Calculated properties

- Sc3HfN4 (Cmmm): HSE average DOS within approximately ±0.4 eV of the Fermi level 0.131 states/eV per atom
- La6AlBi (P4/mmm), tin incorporated on the aluminum sublattice (Sn_Al), 1 in 4: HSE average DOS within approximately ±0.4 eV of the Fermi level 1.014 states/eV per atom
- gamma-TiAl (P4/mmm), neutral titanium-on-aluminum antisite (Ti_Al), 32-atom cell: GGA-PBEsol average DOS within approximately ±0.4 eV of the Fermi level 0.941 states/eV per atom
- Heusler MnCo2Ge, platinum incorporated on the germanium sublattice (Pt_Ge), 1 in 8: r²SCAN+rVV10 average DOS within approximately ±0.4 eV of the Fermi level 0.450 states/eV per atom, spin polarisation in the vicinity of the Fermi level 28.44 %, total spin magnetic moment of the cell 42.27 μ_B, maximum spin magnetic moment on a single atom 3.314 μ_B